First-principles data

monoclinic Ga$_{2}$O$_{3}$, F$_\text{O}$–Be$_\text{Ga}$ complex, charge +1, spin 1/2, on the Ga site with 4 O at a mean 1.84 Å and the O site with 3 Ga at a mean 1.91 Å, about C1 symmetry, nucleus: F with 1 Be at 1.71 Å, part of the defect, 2.63 Å from the atom with the most spin by HSE06 (remark: in a test radical the isotropic part was over 25% off the all-electron value) -> principal ¹⁹F hyperfine value (smallest in size) -9.87 MHz, principal ¹⁹F hyperfine value (middle in size) -10.5 MHz, principal ¹⁹F hyperfine value (largest in size) 44.8 MHz, core-polarization part of the isotropic ¹⁹F hyperfine coupling -11.0 MHz